At the HSE level, Fr4AgBr3 in Cmmm, #65 shows a computed energy band gap of 2.29 eV.